Simulation summary

Formula, Symmetry, Case, Method, Remark, Result
zincblende gallium arsenide, -, "V_Ga–Hᵢ center, charge 0, spin 1, about Cs symmetry, nucleus: As with 4 Ga at 2.45 to 2.47 Å, 4.06 Å from the atom with the most spin, mean of 2 alike", DD-PBE0 on HSE06 geometries, the ground state is unsure, ⁷⁵As nuclear quadrupole coupling constant 12.7 MHz; ∫(ρ↑ − ρ↓) dV over the atom's Voronoi cell 0.048 electrons
α-quartz silica, "P3₂21, no. 154", "As_Si–B_Si center, charge -1, spin 1/2, about C1 symmetry, nucleus: As with 4 O at 1.75 to 1.89 Å, part of the defect and with the most spin", DFT-HSE06, this charge is never the stable one, ⁷⁵As nuclear quadrupole coupling constant 82.6 MHz; asymmetry of the EFG tensor 0.68; ∫(ρ↑ − ρ↓) dV over the atom's Voronoi cell 0.369 electrons; l = 0 projected spin population in the atom's PAW sphere 0.150 electrons; l = 1 component of the spin population in the atom's PAW sphere 0.080 electrons; atomic d spin population ρd (PAW sphere) 0.019 electrons
diamond cubic Si, Fd-3m, "As on Si's site next to interstitial C, charge 0, spin 1/2, about Cs symmetry, nucleus: As with 1 C at 1.90 Å and 2 Si at 2.34 Å, part of the defect, 1.9 Å from the atom with the most spin", DD-PBE0 on HSE06 geometries, sensitive to the k-mesh, ⁷⁵As nuclear quadrupole coupling constant -92.2 MHz; ∫(ρ↑ − ρ↓) dV over the atom's Voronoi cell 0.000 electrons
monoclinic zirconia, -, "As_O center, charge 0, spin 1/2, on the O site with 3 Zr at a mean 2.09 Å, about C1 symmetry, nucleus: As with 4 Zr at 2.49 to 2.83 Å and 3 O at 2.60 to 2.81 Å, part of the defect and with the most spin", PBEsol on HSE06 geometries, this charge is never the stable one, ⁷⁵As nuclear quadrupole coupling constant 244 MHz; ∫(ρ↑ − ρ↓) dV over the atom's Voronoi cell 0.503 electrons
m-hafnium oxide, -, "As_O center, charge +2, spin 1/2, on the O site with 3 Hf at a mean 2.08 Å, about C1 symmetry, nucleus: As with 1 O at 1.91 Å and 3 Hf at 2.56 to 2.83 Å, part of the defect and with the most spin", DD-PBE0 on HSE06 geometries, this charge is never the stable one, ⁷⁵As nuclear quadrupole coupling constant -374 MHz; ∫(ρ↑ − ρ↓) dV over the atom's Voronoi cell 0.513 electrons
C, Fd-3m, "As on C's site, charge 0, spin 1/2, about C3v symmetry, nucleus: As with 4 C at 1.77 to 1.79 Å, part of the defect and with the most spin", DFT-HSE06, the cell is far too small for this state, ⁷⁵As nuclear quadrupole coupling constant -26.2 MHz; asymmetry of the EFG tensor 0.00; ∫(ρ↑ − ρ↓) dV over the atom's Voronoi cell 0.082 electrons; l = 0 projected spin population in the atom's PAW sphere 0.001 electrons; l = 1 component of the spin population in the atom's PAW sphere 0.037 electrons; atomic d spin population ρd (PAW sphere) 0.023 electrons